A neutral missing Ti atom (V_Ti) (site 2 of 2) in monoclinic C2 O1 Ti3 [C2/m, no. 12] (36-atom supercell, elemental reference states) was studied in DFT (r2SCAN), where its formation energy equals 4.84 eV. A neutral missing Al atom (V_Al) in tetragonal Ag2 Al1 Ga1 Se4 [I-4, no. 82] (32-atom supercell, elemental reference states) was studied in AM05 (remark: doubtful: it includes the strain energy of another functional's geometry), where its formation energy equals 4.01 eV. A neutral missing Rh atom (Va_Rh) (site 2 of 3) in orthorhombic Rh5 V3 [Amm2, no. 38] (Rh-rich limit, 32-atom supercell) was studied in DFT-PBEsol, where its formation energy equals 2.82 eV. A neutral missing Se atom (V_Se) in orthorhombic La1 P1 Se1 [Pnma, no. 62] (24-atom supercell, elemental reference states) was studied in SevenNet-l3i5 (machine-learned potential), where its formation energy equals 2.63 eV. Within DFT (LDA), a neutral Ti interstitial in Ti6N2O [P-31m] (27-atom cell, from the pure elements) (remark: doubtful: it includes the strain energy of another functional's geometry) is found to have a formation energy of 3.90 eV. A neutral missing Cl atom (V_Cl) in triclinic Ca2 Cl2 Ni1 O10 Te4 [P-1, no. 2] (38-atom supercell, elemental reference states) was studied in r²SCAN+rVV10 (remark: doubtful: it includes the strain energy of another functional's geometry), where its formation energy equals 3.51 eV. A neutral missing Sn atom (V_Sn) (5-fold site) in tetragonal Eu1 Sn2 Zn2 [P4/nmm, no. 129] (30-atom supercell, elemental reference states) was studied in DFT-PBEsol (remark: doubtful), where its formation energy equals 0.59 eV. A neutral Cd interstitial (Cd_i) in tetragonal Cd5 Mg1 Te6 [P-4m2, no. 115] (24-atom supercell, elemental reference states) was studied in BEEF-vdW (remark: doubtful), where its formation energy equals 1.55 eV.